Simulation summary

According to DFT (LDA), SrAl6 (space group P4/mmm, no. 123) has a density of states within about 0.2 eV of the Fermi level of 0.330 states/eV per atom.
At the DFT (PBEsol) level, FeIr3 (space group I4/mmm, no. 139) shows a bulk modulus of 297 GPa.
At the DFT (PBEsol) level, sigma-Ta2Al shows a volume of 16.7 Å³ per atom.
According to DFT (PBEsol), Lu3In5 (space group Cmmm, no. 65) has an energy of formation of -0.41 eV per atom.
According to MACE-MPA-0 (machine-learned potential), Sn5Si3 (space group P-4m2) has a shear modulus (Hill average) of 16.13 GPa, a Young's modulus (Hill average) of 43.94 GPa, an elastic constant C11 of 72.65 GPa, an elastic constant C12 of 35.19 GPa, an elastic constant C13 of 47.22 GPa and an elastic constant C33 of 76.40 GPa.
According to hybrid DFT (HSE06), SrCd5 (space group F-43m, no. 216) has a lowest optical phonon at the zone centre (negative if imaginary) of 44.51 cm⁻¹.
At the AM05 level, B1 TaC (under biaxial strain of -3.6% in the (111) plane) shows a density of states within about 0.2 eV of the Fermi level of 0.297 states/eV per atom and a mean Fermi velocity of 9.821 10⁵ m/s.
According to DFT (LDA), ordered CsHgBrI1.5Cl0.5 (space group Pm, no. 6) (uniaxial [001] strain of +0.8%) has a computed smallest direct gap of 2.322 eV.